First-principles data

VPt4SSe9 (space group P3m1); r2SCAN+rVV10; unit-cell edge length a 3.692 angstrom; c-axis lattice parameter 26.55 angstrom; crystallographic density Dx 8.340 g cm⁻³; mean NN distance 2.501 angstrom
Ca2Sn4BiSb3 (space group Pm, no. 6), at 2 GPa; DFT-PBEsol; unit-cell edge length a 4.490 angstrom; b-axis lattice constant 4.537 angstrom; c-axis lattice parameter 13.04 angstrom; crystallographic density Dx 7.168 g cm⁻³; mean NN distance 3.192 angstrom; minimum first-shell distance around Bi 3.188 angstrom
ordered Ga0.625Al0.375Se0.625S0.375 (space group P3m1, no. 156), at 1.5 GPa; r2SCAN+D3(BJ); unit-cell edge length a 3.653 angstrom; c-axis lattice parameter 31.07 angstrom; crystallographic density Dx 4.257 g cm⁻³; mean NN distance 2.388 angstrom; minimum first-shell distance around Al 2.323 angstrom; d_max from Al to its first coordination shell 2.556 angstrom
Mg5Zn (space group Amm2, no. 38), +3% biaxial strain in the (100) plane; DFT-r2SCAN; unit-cell edge length a 4.889 angstrom; b-axis lattice constant 3.265 angstrom; c-axis lattice parameter 16.34 angstrom; crystallographic density Dx 2.380 g cm⁻³; mean NN distance 3.051 angstrom; minimum first-shell distance around Mg 3.026 angstrom
NbAg3 (space group P4/nmm, no. 129), -1.5% uniaxial strain along [001]; DFT-r2SCAN; unit-cell edge length a 2.843 angstrom; c-axis lattice parameter 17.15 angstrom; crystallographic density Dx 9.984 g cm⁻³; mean NN distance 2.843 angstrom; minimum first-shell distance around Nb 2.843 angstrom; d_max from Nb to its first coordination shell 3.020 angstrom
TiNbAl6 (space group C2/m, no. 12); DFT-r2SCAN; unit-cell edge length a 9.398 angstrom; b-axis lattice constant 3.822 angstrom; c-axis lattice parameter 7.649 angstrom; crystallographic density Dx 4.008 g cm⁻³; mean NN distance 2.699 angstrom; conventional unit cell angle β 114.1 degrees
Ti4TaC5 (space group I4/m, no. 87), at 15 GPa; DFT-r2SCAN; unit-cell edge length a 6.777 angstrom; c-axis lattice parameter 4.290 angstrom; crystallographic density Dx 7.290 g cm⁻³; mean NN distance 2.126 angstrom; minimum first-shell distance around Ti 2.121 angstrom; d_max from Ti to its first coordination shell 2.152 angstrom
ZrSn2S4Se2 (space group C2/m), +3% biaxial strain in the (001) plane; HSE06+D3; unit-cell edge length a 19.81 angstrom; b-axis lattice constant 3.806 angstrom; c-axis lattice parameter 6.067 angstrom; crystallographic density Dx 4.464 g cm⁻³; mean NN distance 2.616 angstrom; minimum first-shell distance around S 2.584 angstrom
Al3BAs3Sb (space group Amm2), -3% uniaxial strain along [001]; DFT-HSE06; unit-cell edge length a 3.963 angstrom; b-axis lattice constant 7.957 angstrom; c-axis lattice parameter 10.92 angstrom; crystallographic density Dx 4.228 g cm⁻³; mean NN distance 2.292 angstrom; minimum first-shell distance around Sb 2.356 angstrom
ordered Hf0.25Zr0.25Ti1.5Mn (space group I4/mmm, no. 139), at 20 GPa; DFT-r2SCAN; unit-cell edge length a 4.127 angstrom; c-axis lattice parameter 19.27 angstrom; crystallographic density Dx 7.862 g cm⁻³; mean NN distance 2.534 angstrom; minimum first-shell distance around Mn 2.442 angstrom; d_max from Mn to its first coordination shell 2.534 angstrom
Sr4Sn3Si (space group Pmm2), +1.5% uniaxial strain along [001]; DFT-r2SCAN; unit-cell edge length a 4.416 angstrom; b-axis lattice constant 5.021 angstrom; c-axis lattice parameter 12.08 angstrom; crystallographic density Dx 4.556 g cm⁻³; mean NN distance 3.136 angstrom; minimum first-shell distance around Si 2.782 angstrom
MgPb3S4 (space group C2/m); DFT-HSE06; unit-cell edge length a 13.57 angstrom; b-axis lattice constant 4.077 angstrom; c-axis lattice parameter 7.192 angstrom; crystallographic density Dx 6.580 g cm⁻³; mean NN distance 2.734 angstrom; conventional unit cell angle β 100.9 degrees
Cs2CaMn2Te4 (space group C2/m, no. 12), +2.4% biaxial strain in the (010) plane; DFT-r2SCAN; unit-cell edge length a 17.64 angstrom; b-axis lattice constant 4.508 angstrom; c-axis lattice parameter 9.229 angstrom; crystallographic density Dx 4.423 g cm⁻³; mean NN distance 3.036 angstrom; minimum first-shell distance around Te 2.698 angstrom
CuNCO (space group Cm, no. 8); DFT-r2SCAN; unit-cell edge length a 6.638 angstrom; b-axis lattice constant 11.47 angstrom; c-axis lattice parameter 5.579 angstrom; crystallographic density Dx 3.304 g cm⁻³; mean NN distance 1.370 angstrom; conventional unit cell angle β 91.62 degrees
Cd2Be4Se3Te3 (space group P3m1); DFT-HSE06; unit-cell edge length a 4.015 angstrom; c-axis lattice parameter 20.16 angstrom; crystallographic density Dx 5.194 g cm⁻³; mean NN distance 2.387 angstrom
Ni7Ge3Si (space group P-6m2, no. 187); DFT-PBEsol; unit-cell edge length a 3.900 angstrom; c-axis lattice parameter 9.817 angstrom; crystallographic density Dx 8.433 g cm⁻³; mean NN distance 2.332 angstrom